{"compound": "BiSrBaLiSe", "space_group": "P4/nmm", "method": "DFT (r2SCAN)", "density [g/cc]": 5.33, "decomposition energy ΔE_d (compound minus competing phases) [meV/atom]": 21, "crystal binding energy relative to isolated atoms [eV per atom]": 3.59}
{"compound": "SiC", "space_group": "Pbca", "experimental value": "SiC (phase not stated): formation enthalpy = -15 kcal/mol (298 K)", "method": "DFT (r2SCAN)", "formation energy [eV per atom]": -0.27}
{"compound": "potassium copper aluminum telluride (K2Cu3AlTe4)", "space_group": "C222", "system": "H_i", "method": "the study of a defect (r2SCAN, against HSE06's band edges)", "mid-gap defect formation energy in the most favourable chemical-potential limit [eV]": 1.52}
{"compound": "GaNaSiO4", "space_group": "P6_3", "system": "Na_i", "method": "DFT (r2SCAN)", "binding energy of a single interstitial Na atom [eV]": -1.07, "effective volume of one added sodium atom [Å³]": 20.3, "insertion voltage for a single Na atom [V]": -1.07, "change in total cell magnetisation on addition of one sodium atom [Bohr magnetons]": 0.00, "onset potential for sodium insertion [V]": -1.07}
{"compound": "Zr4Al4C7", "space_group": "P-3m1", "method": "DFT (r2SCAN)", "density [g/cc]": 5.01, "decomposition energy ΔE_d (compound minus competing phases) [meV/atom]": 34, "crystal binding energy relative to isolated atoms [eV per atom]": 6.67, "density of states at the Fermi level [per eV per atom]": 0.14}
{"compound": "lithium titanium tantalum nitride (LiTiTa3N5)", "space_group": "C2/m", "system": "(021) slab", "method": "DFT (r2SCAN)", "surface energy γ [J m⁻²]": 2.35}
{"compound": "hafnium nitride (Hf3N4)", "space_group": "P2_1/m", "method": "DFT (r2SCAN)", "modulus of rigidity (G) [GPa]": 93, "Young's modulus E [GPa]": 235}
{"compound": "AsS3", "space_group": "P321", "method": "r2SCAN+rVV10", "smallest principal effective mass of holes [m_0]": 0.58, "largest principal effective mass of holes [m_0]": 2.00, "splitting between the spin-up and spin-down valence band maxima [eV]": 0.00, "energy separation to the next band at the valence band maximum [eV]": 1.10}
{"compound": "VSiO3", "space_group": "C2/c", "method": "r2SCAN+U", "formation energy [eV per atom]": -2.74}
{"compound": "lanthanum copper rhodium oxide (La7Cu8RhO16)", "space_group": "P-1", "method": "r2SCANh", "calculated bandgap energy [eV]": 2.80}
{"compound": "GeW2Si3O14", "space_group": "P2", "method": "DFT (r2SCAN)", "net magnetic moment μ [μB/atom]": 0.00}
{"compound": "Co-Ru compound CoRu", "space_group": "Pmma", "method": "DFT (r2SCAN)", "K_0 [GPa]": 249}